Calculated properties

| Crystal | Space group | System | Method | Remark | Result |
|---|---|---|---|---|---|
| Sr2Ag3ZnAl4 | C222, #21 | Ag-site Au (4-fold site), 1 out of 9 | r²SCAN+SOC | - | average DOS within approximately ±0.4 eV of the Fermi level 0.429 states/eV per atom |
| Hf2GaBi3 | P-4m2 | - | optPBE-vdW | - | average DOS within approximately ±0.4 eV of the Fermi level 0.465 states/eV per atom |
| Sr2Ca6Ir | Fm-3m, #225 | Ir-site Pd, 1 out of 4 | r²SCAN+SOC | - | average DOS within approximately ±0.4 eV of the Fermi level 0.886 states/eV per atom |
| K2ZrTaO6 | Fm-3m, #225 | neutral missing Zr atom, periodic cell with 40 atoms | DFT (PBEsol) | - | average DOS within approximately ±0.4 eV of the Fermi level 0.770 states/eV per atom |
| BaCuBi | P-6m2 | - | mBEEF | - | average DOS within approximately ±0.4 eV of the Fermi level 0.240 states/eV per atom |
| Ru4Co3Ir5 | C2, #5 | - | r2SCAN meta-GGA | - | average DOS within approximately ±0.4 eV of the Fermi level 1.024 states/eV per atom; spin polarization around the Fermi energy -12.41 %; maximum local spin moment 1.707 Bohr magnetons |
| Mg2La3Ga9 | C2/m, #12 | neutral interstitial Mg, periodic cell with 28 atoms | DFT (PBEsol) | - | average DOS within approximately ±0.4 eV of the Fermi level 0.334 states/eV per atom |
| AlB2-type ScB2 | - | B-site N, 1 out of 16 | HSE12 | - | average DOS within approximately ±0.4 eV of the Fermi level 0.194 states/eV per atom |
| Ag9Zn2Ga | P4/mmm, #123 | Zn-site Cd, 1 out of 4 | r²SCAN-L | - | average DOS within approximately ±0.4 eV of the Fermi level 0.293 states/eV per atom |
| La4P3F | Cmmm, #65 | - | r2SCAN meta-GGA | - | average DOS within approximately ±0.4 eV of the Fermi level 0.404 states/eV per atom |
| SrCa2Al | P4/mmm, #123 | neutral missing Sr atom, periodic cell with 32 atoms | BEEF-vdW | - | average DOS within approximately ±0.4 eV of the Fermi level 0.983 states/eV per atom |
| Sr5Al6 | P-6m2, #187 | Sr-site La (14-fold site), 1 out of 20 | DFT (PBEsol) | - | average DOS within approximately ±0.4 eV of the Fermi level 0.592 states/eV per atom |
| ZrCuGe | Pnma | Hf substituting for Zr, 1 in 8 | DFT-LDA | - | average DOS within approximately ±0.4 eV of the Fermi level 0.444 states/eV per atom |
| Zr2Ti4MoN7 | P-1, #2 | neutral missing N atom (next to 1 Mo, 4 Ti and 1 Zr), periodic cell with 42 atoms | HSEsol | doubtful: the cells may differ in a second way, such as a distortion that only some of them made, so their differences needn't come from the stated change | average DOS within approximately ±0.4 eV of the Fermi level 0.293 states/eV per atom |
| TaWS4 | R3m, #160 | S-site Bi (site 4 of 4), 1 out of 16 | DFT-LDA | - | average DOS within approximately ±0.4 eV of the Fermi level 0.288 states/eV per atom |
| TiPd8 | I4/mmm, #139 | neutral missing Pd atom (next to 10 Pd and 2 Ti), periodic cell with 27 atoms | SG4 | - | average DOS within approximately ±0.4 eV of the Fermi level 0.885 states/eV per atom |
| MgCu2Zn10 | P-1, #2 | neutral missing Cu atom, periodic cell with 26 atoms | r²SCAN+D3(BJ) | - | average DOS within approximately ±0.4 eV of the Fermi level 0.287 states/eV per atom |
| BaAuAl2Ge | I4mm, #107 | Ge-site Sb, 1 out of 5 | r²SCAN+SOC | - | average DOS within approximately ±0.4 eV of the Fermi level 0.298 states/eV per atom |
| GeSi3C3Sn | P1, #1 | C-site As (site 6 of 6), 1 out of 12 | HISS | - | average DOS within approximately ±0.4 eV of the Fermi level 0.100 states/eV per atom |
| ordered LaFeGe0.5Si0.5 | P4mm, #99 | neutral interstitial Fe, periodic cell with 24 atoms | DFT-LDA | - | average DOS within approximately ±0.4 eV of the Fermi level 0.920 states/eV per atom |
| TiMo3S6Te2 | P1, #1 | neutral missing S atom (site 5 of 6), periodic cell with 24 atoms | HSE06+D3(BJ) | - | average DOS within approximately ±0.4 eV of the Fermi level 0.343 states/eV per atom |
| Sc5Te8 | C2/m, #12 | - | LAK | - | average DOS within approximately ±0.4 eV of the Fermi level 0.283 states/eV per atom |
| NiHf | P31m, #157 | - | OFR2 | - | average DOS within approximately ±0.4 eV of the Fermi level 0.884 states/eV per atom |
| Ca2Au2PSb | P3m1 | neutral Ca vacancy (site 2 of 2), 24-atom cell | optB88-vdW | doubtful | average DOS within approximately ±0.4 eV of the Fermi level 0.310 states/eV per atom |